Computed values

## bare TiN(100) versus amorphous SiO2 with 4.1 OH per nm², initial uptake of (2,4-dimethylpentadienyl)(ethylcyclopentadienyl)ruthenium after the inhibitor 3-hexyne (100 Pa; a full layer wherever it stays), precursor at 10 Pa
transition-state theory on r²SCAN+rVV10 (no better than guessing on published processes) results
remark: this method missed its lab check on sticking probabilities; first steps on ideal surfaces, not a film's selectivity; one patch of a glass that a learned potential made; the slab has a lower form; this approach missed its lab check on selectivity; uptake on SiO2 is rough; uptake on TiN(100) is rough
decades of uptake selectivity, TiN(100) over SiO2, at 250 °C: -38.5
decades of uptake selectivity, TiN(100) over SiO2, at 350 °C: -33.3